rutile-type TiO2 ((101) film at -1% biaxial strain, space group P21/c, the ideal rutile cell's axes) was studied in DFT (LDA) (remark: the same calculation in PBEsol on the r2SCAN+rVV10 structure missed its lab check), where its electronic dielectric constant along a equals 7.52, its clamped-ion permittivity along the b axis equals 7.48 and its clamped-ion dielectric constant in the c direction equals 8.81.
CaZrO3 with the perovskite structure (epitaxial (110) film, in-plane biaxial strain of +2%, orthorhombic Pnma, pseudocubic cell with a ≤ b) was studied in DFT-PBEsol (remark: the same calculation in PBEsol on the r2SCAN+rVV10 structure missed its lab check), where its electronic dielectric constant along a equals 4.70, its clamped-ion permittivity along the b axis equals 4.70 and its clamped-ion dielectric constant in the c direction equals 4.65.
Within DFT-PBEsol, Ti-site-substituted CaTiO3 in the perovskite structure (6 Hf per 8 f.u.) (one SQS realization, zero-stress geometry, s.g. P1, a ≤ b ≤ c in pseudocubic notation) (remark: the same calculation in PBEsol on the r2SCAN+rVV10 structure missed its lab check) is found to have an electronic dielectric constant along a of 4.73, a clamped-ion permittivity along the b axis of 4.79 and a clamped-ion dielectric constant in the c direction of 4.68.
Ruddlesden-Popper Sr3Zr2O7 ((001) film at 0% biaxial strain, space group Cmc21, the ideal Ruddlesden-Popper cell's axes a ≤ b) was studied in DFT (LDA) (remark: the same calculation in PBEsol on the r2SCAN+rVV10 structure missed its lab check), where its electronic dielectric constant along a equals 4.39, its clamped-ion permittivity along the b axis equals 4.39 and its clamped-ion dielectric constant in the c direction equals 4.33.
Within DFT (LDA), rutile TiO2 with 1 Ga for Ti and 1 interstitial H in 8 formula units (lowest arrangement found, stress-free, space group P1, the ideal rutile cell's axes a ≤ b) (remark: the same calculation in PBEsol on the r2SCAN+rVV10 structure missed its lab check) is found to have an electronic dielectric constant along a of 6.63, a clamped-ion permittivity along the b axis of 6.71 and a clamped-ion dielectric constant in the c direction of 7.70.
Al-doped rutile TiO2 with 2 Al replacing Ti and 1 O vacancy per 8 formula units (most energetically favorable configuration examined, (100) film with +1% biaxial misfit strain, symmetry P1, ideal rutile parent-cell axes) was studied in DFT-PBEsol (remark: the same calculation in PBEsol on the r2SCAN+rVV10 structure missed its lab check), where its electronic dielectric constant along a equals 5.45, its clamped-ion permittivity along the b axis equals 5.56 and its clamped-ion dielectric constant in the c direction equals 6.46.
the Sr5Ti4O13 member of the Ruddlesden-Popper homologous series ((001) film clamped to the lattice of SrMoO3, space group Cmc21, the ideal Ruddlesden-Popper cell's axes a ≤ b) was studied in PBEsol on r2SCAN+rVV10 geometries (remark: this method missed its lab check), where its electronic dielectric constant along a equals 5.55, its clamped-ion permittivity along the b axis equals 5.55 and its clamped-ion dielectric constant in the c direction equals 5.60.
a (100) superlattice of rutile TiO2 and ZrO2 (3 and 1 cation planes in turn, stress-free, space group P2, the ideal rutile cell's axes) was studied in DFT-PBEsol (remark: the same calculation in PBEsol on the r2SCAN+rVV10 structure missed its lab check), where its electronic dielectric constant along a equals 6.48, its clamped-ion permittivity along the b axis equals 6.54 and its clamped-ion dielectric constant in the c direction equals 7.11.
Within PBEsol on r2SCAN+rVV10 geometries, MgO in the rock-salt structure with Be occupying 4 of the 16 Mg sites in the cell (one quasi-random atomic arrangement, (111) film strained +2% along both in-plane directions, symmetry P1, pseudo-cubic axes a, b, c from shortest to longest) (remark: this method missed its lab check; for one orientation of the dopants) is found to have an electronic dielectric constant along a of 3.18, a clamped-ion permittivity along the b axis of 3.19 and a clamped-ion dielectric constant in the c direction of 3.18.
Within DFT-PBEsol, rutile TiO2 with 1 Mg for Ti and 2 F for O in 8 formula units (lowest arrangement found, stress-free, space group C2/m, the ideal rutile cell's axes a ≤ b) (remark: the same calculation in PBEsol on the r2SCAN+rVV10 structure missed its lab check) is found to have an electronic dielectric constant along a of 5.88, a clamped-ion permittivity along the b axis of 5.88 and a clamped-ion dielectric constant in the c direction of 7.10.
perovskite CaTiO3 with 1 La for Ca and 1 Ga for Ti in 8 formula units (one quasi-random cell, stress-free, space group P1, pseudocubic axes a ≤ b ≤ c) was studied in PBEsol on r2SCAN+rVV10 geometries (remark: this method missed its lab check), where its electronic dielectric constant along a equals 5.96, its clamped-ion permittivity along the b axis equals 5.95 and its clamped-ion dielectric constant in the c direction equals 5.97.
perovskite SrTiO3 with 1 Sc for Ti and 1 Ta for Ti in 8 formula units (lowest arrangement found, stress-free, space group Cm, pseudocubic axes a ≤ b ≤ c) was studied in DFT (LDA) (remark: the same calculation in PBEsol on the r2SCAN+rVV10 structure missed its lab check; functionals give different space groups), where its electronic dielectric constant along a equals 5.73, its clamped-ion permittivity along the b axis equals 5.87 and its clamped-ion dielectric constant in the c direction equals 5.87.
BaTiO3 with the perovskite structure ((111) film, -2% epitaxial strain, R3m structure, pseudocubic cell with a ≤ b ≤ c) was studied in PBEsol on r2SCAN+rVV10 geometries (remark: this method missed its lab check), where its electronic dielectric constant along a equals 6.16, its clamped-ion permittivity along the b axis equals 6.16 and its clamped-ion dielectric constant in the c direction equals 6.18.
Within DFT (LDA), the Ca2HfO4 member of the Ruddlesden-Popper homologous series ((001)-oriented film, 0% in-plane biaxial strain, Pbca phase, ideal RP cell axes, a ≤ b) (remark: the same calculation in PBEsol on the r2SCAN+rVV10 structure missed its lab check) is found to have an electronic dielectric constant along a of 4.10, a clamped-ion permittivity along the b axis of 4.10 and a clamped-ion dielectric constant in the c direction of 4.02.
TiO2:Al,Ta (rutile, 1 Al_Ti + 1 Ta_Ti in 8 f.u.) (film orientation: (101), in-plane lattice: clamped to MoO2, space group: P1, configuration: lowest in energy found, axes: ideal rutile cell) was studied in r2SCAN+rVV10 (remark: not checked against measurements; for one orientation of the dopants; from finite fields, so perhaps 2-3% low), where its electronic dielectric constant along a equals 5.13, its clamped-ion permittivity along the b axis equals 5.29 and its clamped-ion dielectric constant in the c direction equals 6.42.
rutile TiO2 ((110) film strained 25% of the way to the lattice of IrO2, space group Cmm2, the ideal rutile cell's axes a ≤ b) was studied in DFT-PBEsol (remark: the same calculation in PBEsol on the r2SCAN+rVV10 structure missed its lab check), where its electronic dielectric constant along a equals 7.39, its clamped-ion permittivity along the b axis equals 7.39 and its clamped-ion dielectric constant in the c direction equals 8.49.
Within PBEsol on r2SCAN+rVV10 geometries, Sr-site-substituted SrTiO3 in the perovskite structure (3 Ba per 4 f.u.) (lowest arrangement found, (001) film at -2% biaxial strain, space group P4mm, pseudocubic axes a ≤ b) (remark: this method missed its lab check; for one orientation of the dopants) is found to have an electronic dielectric constant along a of 6.30, a clamped-ion permittivity along the b axis of 6.30 and a clamped-ion dielectric constant in the c direction of 5.46.
Within DFT-PBEsol, anatase TiO2 with 1 Ca for Ti and 1 O vacancy in 16 formula units (lowest arrangement found, stress-free, space group P1, the ideal anatase cell's axes a ≤ b) (remark: the same calculation in PBEsol on the r2SCAN+rVV10 structure missed its lab check; functionals give different space groups) is found to have an electronic dielectric constant along a of 6.12, a clamped-ion permittivity along the b axis of 6.36 and a clamped-ion dielectric constant in the c direction of 5.86.
the rock-salt phase of MgO (epitaxial (001) film, -1% in-plane biaxial strain, I4/mmm symmetry, axes apc ≤ bpc) was studied in DFT (LDA) (remark: the same calculation in PBEsol on the r2SCAN+rVV10 structure missed its lab check), where its electronic dielectric constant along a equals 3.08, its clamped-ion permittivity along the b axis equals 3.08 and its clamped-ion dielectric constant in the c direction equals 3.12.
Sr4Ti3O10:Ca (Ruddlesden-Popper structure, 4 Ca in place of Sr per 2 f.u.) (lowest arrangement found, stress-free, space group Aea2, the ideal Ruddlesden-Popper cell's axes a ≤ b) was studied in DFT-PBEsol (remark: the same calculation in PBEsol on the r2SCAN+rVV10 structure missed its lab check; the Ruddlesden-Popper cell can't hold tilts that may lower it), where its electronic dielectric constant along a equals 5.63, its clamped-ion permittivity along the b axis equals 5.63 and its clamped-ion dielectric constant in the c direction equals 5.49.
a coherent, periodic multilayer of rock-salt-type SrO and BaO with layers parallel to (001) (repeated bilayers of 2 and 2 cation planes, free of stress, P4/nmm symmetry, pseudocubic axes chosen so that a ≤ b) was studied in PBEsol on r2SCAN+rVV10 geometries (remark: this method missed its lab check), where its electronic dielectric constant along a equals 4.12, its clamped-ion permittivity along the b axis equals 4.12 and its clamped-ion dielectric constant in the c direction equals 4.07.
Within DFT (LDA), (Al, F) co-substituted perovskite SrTiO3 (1 Al on Ti sites and 1 F on O sites per 4 formula units) (most favorable arrangement found, cell and ions relaxed, space group P4, referred to pseudo-cubic axes a ≤ b ≤ c) (remark: the same calculation in PBEsol on the r2SCAN+rVV10 structure missed its lab check) is found to have an electronic dielectric constant along a of 5.35, a clamped-ion permittivity along the b axis of 5.35 and a clamped-ion dielectric constant in the c direction of 5.13.
Within PBEsol on r2SCAN+rVV10 geometries, TiO2:Al,Ta (rutile, 1 Al_Ti + 1 Ta_Ti in 8 f.u.) (film orientation: (110), biaxial strain: -2%, space group: Cm, configuration: lowest in energy found, axes: ideal rutile cell with a ≤ b) (remark: this method missed its lab check; for one orientation of the dopants) is found to have an electronic dielectric constant along a of 6.24, a clamped-ion permittivity along the b axis of 6.24 and a clamped-ion dielectric constant in the c direction of 7.28.
Within DFT (LDA), rutile-type TiO2 with 1 La and 1 V substituted on the Ti sublattice per 8-formula-unit cell (lowest-energy configuration found, relaxed to zero stress, space group P1, parent rutile axes with a ≤ b) (remark: the same calculation in PBEsol on the r2SCAN+rVV10 structure missed its lab check; the rutile cell is partly reconstructed) is found to have an electronic dielectric constant along a of 5.79, a clamped-ion permittivity along the b axis of 5.74 and a clamped-ion dielectric constant in the c direction of 6.49.